Formula	Symmetry	Case	Method	Remark	Result	measured
HfLa₂O₅	C2/c, #15	-	r2SCAN	doubtful: two programs disagree under PBEsol	unit cell dimension a 11.72 Å	-
Pt₄Cu	I4/m, #87	-0.8% isotropic strain within the (001) plane	r2SCAN	-	unit cell dimension a 6.083 Å; cell length c 3.937 Å; density ρ 19.24 g/cm³; mean nearest-neighbour distance 2.689 Å; minimum distance from Cu to its nearest neighbors 2.689 Å; largest Cu–ligand distance in the first coordination shell 2.759 Å	-
InScO₃	R-3, #148	-	r2SCAN	-	unit cell dimension a 5.418 Å; cell length c 14.41 Å; density ρ 5.651 g/cm³; mean nearest-neighbour distance 2.078 Å	-
InTi₄MgN₂	P-6m2, #187	-	r2SCAN	-	unit cell dimension a 3.072 Å; cell length c 14.19 Å; density ρ 5.136 g/cm³; mean nearest-neighbour distance 2.317 Å	-
ZrIn₂F₆	P-3m1, #164	-	r²SCAN+rVV10	-	unit cell dimension a 6.101 Å; density ρ 4.577 g/cm³; mean nearest-neighbour distance 2.119 Å	-
Zn₅Zr	P2/m, #10	-	r2SCAN	-	unit cell dimension a 4.033 Å; lattice constant b 4.125 Å; cell length c 5.985 Å; density ρ 7.402 g/cm³; mean nearest-neighbour distance 2.664 Å; average bond length from Zr to its 12 closest atoms 2.851 Å	-
SnHf₂S₃Te₃	P3m1, #156	-	r²SCAN+rVV10	-	unit cell dimension a 3.812 Å; cell length c 19.15 Å; density ρ 6.580 g/cm³; mean nearest-neighbour distance 2.717 Å	-
L21 InCu₂Sc	-	-	PBEsol	-	unit cell dimension a 6.321 Å; density ρ 7.544 g/cm³; mean nearest-neighbour distance 2.737 Å	a = 6.362 Å (MnCu2Al type)
La4AlGa3	Cm	-2% biaxial strain in the (001) plane	r2SCAN	-	unit cell dimension a 9.069 Å; lattice constant b 8.366 Å; cell length c 6.293 Å; density ρ 5.907 g/cm³; mean nearest-neighbour distance 2.894 Å; minimum distance from Ga to its nearest neighbors 2.584 Å	-
rhombohedral EuOF	-	-	PBEsol	-	unit cell dimension a 3.869 Å; cell length c 19.18 Å; density ρ 7.490 g/cm³; mean nearest-neighbour distance 2.342 Å	a = 3.884, c = 19.34 Å (rhombohedral, hexagonal axes); EuOF (phase not stated): density 7.37 g/cm³
NaAgLiSb	P63mc	-1% biaxial strain in the (0001) plane	r2SCAN	-	unit cell dimension a 4.760 Å; cell length c 8.819 Å; density ρ 4.982 g/cm³; mean nearest-neighbour distance 2.851 Å; minimum distance from Na to its nearest neighbors 2.907 Å; largest Na–ligand distance in the first coordination shell 3.663 Å	-
WTaSe₂Te₂	P3m1, #156	+0.5% isotropic strain within the (0001) plane	r²SCAN+rVV10	-	unit cell dimension a 3.509 Å; cell length c 13.59 Å; density ρ 8.912 g/cm³; mean nearest-neighbour distance 2.634 Å; minimum distance from Se to its nearest neighbors 2.567 Å; largest Se–ligand distance in the first coordination shell 2.581 Å	-
Pt₂NaSe₃	R-3m, #166	-	HSE06	-	unit cell dimension a 7.386 Å; cell length c 17.82 Å; density ρ 7.692 g/cm³; mean nearest-neighbour distance 2.568 Å	-
SnGe₃C₂	P3m1, #156	-	r2SCAN	-	unit cell dimension a 3.610 Å; cell length c 9.030 Å; density ρ 5.878 g/cm³; mean nearest-neighbour distance 2.050 Å; minimum distance from Ge to its nearest neighbors 1.975 Å; largest Ge–ligand distance in the first coordination shell 2.169 Å	-
VS2	R-3m	+0.8% biaxial strain in the (0001) plane	r²SCAN+D3(BJ)	-	unit cell dimension a 3.195 Å; cell length c 17.78 Å; density ρ 3.646 g/cm³; mean nearest-neighbour distance 2.343 Å; minimum distance from V to its nearest neighbors 2.343 Å; largest V–ligand distance in the first coordination shell 2.343 Å	-
α-Li₃Sb	-	-	PBEsol	-	unit cell dimension a 4.637 Å; cell length c 8.249 Å; density ρ 3.082 g/cm³; mean nearest-neighbour distance 2.678 Å	a = 4.701, c = 8.309 Å (α, Na3As type, high-temperature modification), density 2.96 g/cm³ (α, Na3As type, high-temperature modification)